Simulation summary

crystal	system	functional	remark	result
amorphous InGaZnO4 (cooled at 270 K/ps)	O atom (bonded to 2 In, 1 Ga and 1 Zn; 2.70 Å from the defect) at interstitial H (charge -1; as H on metal; nearest metals Zn at 1.7 Å, In at 1.8 Å, Ga at 3.0 Å, Zn at 3.0 Å and Ga at 3.5 Å)	LAK on r²SCAN geometries	such values missed their lab check; a learned potential made the glass; usually not the lowest form at this charge	¹⁷O quadrupolar coupling constant C_Q -3.09 MHz
α-cristobalite SiO₂(101) surface with 2.4 OSi(CH3)3 and 2.4 OH groups per nm²	surface C atom (bonded to 3 H, and to C of the adsorbate; 1.8 Å below the adsorbate-free surface's top heavy atom) beside reacted acetone (turned into C4H9O (with CH3 from the slab, on Si)), at a coverage of 0.61/nm²	r²SCAN on r²SCAN+rVV10 geometries	one of several forms of this termination; other products may be lower	Bader charge on C in the ground state -0.03 e; Bader charge of C with the core hole (hole charge included) -1.14 e
amorphous Al2O3 with 7.2 OH per nm²	reaction O-H* + HBpin → O-B(pin)* + H2 (HBpin = pinacolborane), 1.11 nm² cell	r²SCAN+rVV10	one patch of a glass that a learned potential made; other bonds change too; the slab has a lower form	H-H separation at the saddle point (bond formed in the reaction) 1.00 Å; B–O separation at the saddle point for the bond that forms 1.45 Å; O–H separation at the saddle point for the bond that breaks 1.22 Å; B–H separation at the saddle point for the bond that breaks 1.42 Å; lower limit of the transition-state imaginary frequency 574 1/cm; ZPE(TS) − ZPE(separated reactants) -0.06 eV
interstitial H in amorphous In-Zn oxide (In:Zn = 1:2)	156-atom sample no. 5	HISS	a learned potential made the glass; the activation energy is too high, to judge by measurements	long-range diffusion barrier relative to the most stable site, q = +1 1.44 eV
amorphous Si₃N₄ surface with 4.3 NH₂ nm⁻² and 4.3 NH nm⁻²	bis(ethylcyclopentadienyl)ruthenium adsorbed on a full inhibitor layer of HCOOH (bound by HCOOH + NH2* → CHO2* + NH3; 4.3 per nm²), slab cell with a surface area of 1.16 nm²	ωB97M-V//r²SCAN+rVV10	not checked against measurements; one patch of a glass that a learned potential made; the slab has a lower form	energy of molecular adsorption, with negative values meaning bound -1.24 eV
aqueous cleavage of the Si-H bond of Si(SiH3)(PH2)(OH)-H (a cluster model of silicon with phosphorus) by OH⁻	3 additional explicit water molecules, 1 M etchant, associative mechanism	ωB97M-V/C-PCM//B3LYP-D4	this method missed its lab check	product-complex free energy at 25 °C, referenced to the free reactants -95.6 kJ/mol
gaseous GaCl2(AsH3)	name: (arsine)dichlorogallium	binary-encounter-Bethe (BEB) theory on Hartree-Fock orbitals with an ωB97M-V threshold	not checked against measurements	Maxwellian EII rate coefficient at kT_e = 2 eV 4.8e-16 m³/s; Maxwellian EII rate coefficient at kT_e = 3 eV 3.5e-15 m³/s; Maxwellian EII rate coefficient at kT_e = 5 eV 2.2e-14 m³/s; Maxwellian EII rate coefficient at kT_e = 10 eV 1.1e-13 m³/s
amorphous In-Ga-Zn oxide (In:Ga:Zn = 2:2:1)	O atom (bonded to 3 In; 3.36 Å from the defect) at interstitial H (charge +1; as a hydroxyl; nearest metals In at 2.5 Å, In at 2.7 Å, In at 2.7 Å, In at 2.7 Å and Zn at 2.7 Å)	HSE06 on r²SCAN geometries	such values missed their lab check; a learned potential made the glass; includes a lasting rearrangement of the glass	¹⁷O quadrupolar coupling constant C_Q 3.20 MHz